Within r²SCAN, SrRh4P3 (P4/mmm) (+2.4% shear strain between [110] and [001]) is found to have a DOS near E<sub>F</sub> (about ±0.2 eV) of 0.328 states/eV per atom, an E(ε) − E(0) of 1.212 meV atom⁻¹ and a τ<sub>shear</sub> of 1.012 GPa.
Within optPBE-vdW, Sn<sub>2</sub>PdSc (#129) (in the GdPdSn<sub>2</sub> lattice) is found to have a DOS near E<sub>F</sub> (about ±0.2 eV) of 0.597 states/eV per atom.
Within PBEsol, In<sub>3</sub>As<sub>2</sub>Sb (#71) (+2% (001) biaxial strain) is found to have a DOS near E<sub>F</sub> (about ±0.2 eV) of 0.570 states/eV per atom, an E(ε) − E(0) of 4.713 meV atom⁻¹ and a mean in-plane normal stress in the tension-positive convention of 1.537 GPa.
NiCo<sub>5</sub> (#65) (-0.8% [100] uniaxial strain) was studied in HSEsol, where its DOS near E<sub>F</sub> (about ±0.2 eV) equals 0.339 states/eV per atom, its spin polarization P close to the Fermi level equals -45.33 %, its largest local spin magnetic moment μ<sub>spin</sub> equals 2.094 μB, its E(ε) − E(0) equals 0.257 meV atom⁻¹ and its uniaxial stress (tension positive) equals -0.827 GPa.
PdPtCo<sub>2</sub> (#123) (+1% [001] uniaxial strain) was studied in r²SCAN, where its DOS near E<sub>F</sub> (about ±0.2 eV) equals 0.773 states/eV per atom, its spin polarization P close to the Fermi level equals -62.18 %, its largest local spin magnetic moment μ<sub>spin</sub> equals 2.166 μB, its m<sub>L</sub> (most magnetic element) equals 0.102 μB and its uniaxial stress (tension positive) equals 2.039 GPa.
Ga<sub>3</sub>PdCa<sub>3</sub>Ge<sub>2</sub> (#189) (+2% (0001) biaxial strain) was studied in LAK, where its DOS near E<sub>F</sub> (about ±0.2 eV) equals 0.283 states/eV per atom.
Within LDA, InCdZn<sub>2</sub>Ca<sub>2</sub>Ba (#160) is found to have a DOS near E<sub>F</sub> (about ±0.2 eV) of 0.711 states/eV per atom.
AuLi2S2 (I4/mmm) was studied in rev-vdW-DF2, where its DOS near E<sub>F</sub> (about ±0.2 eV) equals 0.377 states/eV per atom.
Pu<sub>4</sub>As<sub>3</sub>P (#221) (+1.5% biaxial strain in (001), no Poisson relaxation) was studied in optB86b-vdW+SOC, where its DOS near E<sub>F</sub> (about ±0.2 eV) equals 3.230 states/eV per atom, its largest local spin magnetic moment μ<sub>spin</sub> equals 4.499 μB and its max. abs. orbital moment on a single atom equals 2.947 μB.
CrCo5 (Cmmm) was studied in r²SCAN, where its DOS near E<sub>F</sub> (about ±0.2 eV) equals 0.926 states/eV per atom, its spin polarization P close to the Fermi level equals -20.87 % and its largest local spin magnetic moment μ<sub>spin</sub> equals 1.714 μB.
Within r2SCAN+SOC, Ir<sub>7</sub>Cu (#225) is found to have a DOS near E<sub>F</sub> (about ±0.2 eV) of 1.164 states/eV per atom.
BiCu<sub>3</sub>O<sub>4</sub> (#121) was studied in OFR2, where its DOS near E<sub>F</sub> (about ±0.2 eV) equals 0.583 states/eV per atom, its spin polarization P close to the Fermi level equals -44.31 % and its largest local spin magnetic moment μ<sub>spin</sub> equals 0.272 μB.